## alpha-Mg2C3
r²SCANh results
calculated band gap: 2.53 eV

## ordered WS1.5Se0.5 [R3m, No. 160], R3m ordering, 15% unlike pairs
r²SCAN+D3(BJ) results
density ρ: 8.088 g/cm3
average nearest-neighbor distance ⟨dNN⟩: 2.436 Å
cell parameter a: 3.200 Å
unit cell dimension c: 75.42 Å

## Li3MgRh4Zn4 [Cm]
PET-OMat-S (machine-learned potential) results
ΔHf: -0.31 eV atom⁻¹

## KNaBeGeI6 [R3, No. 146]
r2SCAN results
ΔHf: -1.03 eV atom⁻¹

## MgInH5 [Immm, No. 71]
HSE06 results
ΔHf: 0.16 eV atom⁻¹

## PdIr6Sn4 [P3m1, No. 156]
r2SCAN results
D(E) averaged from about 0.4 eV below to about 0.4 eV above EF: 0.613 states/eV per atom

## MgHf3N4 [I4/mmm], +1.5% uniaxial strain along [001]
r2SCAN results
average lateral strain: -0.244 %

## MoMnAs [P4/nmm, No. 129]
r2SCAN results
D(E) averaged from about 0.4 eV below to about 0.4 eV above EF: 0.472 states/eV per atom
energy relative to the ordered F-43m structure: 322.9 meV/atom

## Ir2InB [Cmcm], +1% uniaxial strain along [010]
r2SCAN results
maximum first-shell bond length around indium: 2.961 Å
average lateral strain: -0.282 %

## AgC4N3 [Ima2, No. 46]
HSE06+D3(BJ) results
calculated band gap: 4.70 eV

## HfZrVS6 [Cm, No. 8], opposite spins on successive (001) layers
LDA results
remark: doubtful: it includes the strain energy of another functional's geometry
energy relative to the ferromagnetically initialized configuration: 12.00 meV per V atom

## PtN2O2 [R-3m]
HSE06+D3(BJ) results
calculated min. direct gap: 3.941 eV
median of the energy distribution of optical transitions: 7.206 eV

## Pd2Co3In3 [P-62m, No. 189], at the lattice parameters of Pd2Au3In3
MGGAC results
spin polarization P close to the Fermi level: -36.17 %
maximum spin magnetic moment on a single atom: 1.953 μB

## ordered In0.2Al0.8As0.2P0.2Sb0.6 [P1, No. 1], P1 ordering, 60% unlike pairs
LAK results
remark: doubtful: it includes the strain energy of another functional's geometry
ΔHf: -0.34 eV atom⁻¹

## ScBiO3 [Cc, No. 9], under 2.5 GPa pressure
PBEsol results
maximum first-shell bond length around scandium: 2.125 Å
volumetric change: -2.468 %

## Al6NP4As [P3m1, No. 156], under 8 GPa pressure
HSE06 results
calculated band gap: 1.08 eV

## Ga2InPAs2 [P3m1, No. 156], -1.5% biaxial strain parallel to (0001)
PBEsol results
V/N: 23.0 A^3/atom

## SnSi2O6 [C222, No. 21], under 5 GPa pressure
r2SCAN results
remark: doubtful
hole effective mass mh* harmonically averaged over directions: 1.688 m₀

## RuPtPdCu [F-43m]
r2SCAN results
density ρ: 13.35 g/cm3
average nearest-neighbor distance ⟨dNN⟩: 2.661 Å
cell parameter a: 6.145 Å
average nearest-neighbor distance at the 8-coordinate Ru site: 2.661 Å

## TiVO4 [Cmmm, No. 65]
r2SCAN results
D(E) averaged from about 0.4 eV below to about 0.4 eV above EF: 0.381 states/eV per atom
spin polarization P close to the Fermi level: 99.49 %
maximum spin magnetic moment on a single atom: 1.015 μB

## MnSi2 [Fm-3m, No. 225]
AM05+SOC results
D(E) averaged from about 0.2 eV below to about 0.2 eV above EF: 0.790 states/eV per atom
maximum spin magnetic moment on a single atom: 1.505 μB
largest orbital moment magnitude on any atom: 0.034 μB

## ordered Ga0.625Al0.375Se0.875S0.125 [P3m1, No. 156], under 2 GPa pressure
LDA results
hole effective mass mh* harmonically averaged over directions: 0.310 m₀

## VCo4Al3 [P4/mmm, No. 123]
r2SCAN results
cell parameter a: 2.823 Å
unit cell dimension c: 11.58 Å
density ρ: 6.617 g/cm3
average nearest-neighbor distance ⟨dNN⟩: 2.458 Å

## AuBiTe [C2/c, No. 15]
rMS-RPBEl results
remark: doubtful: it includes the strain energy of another functional's geometry
ΔHf: -0.14 eV atom⁻¹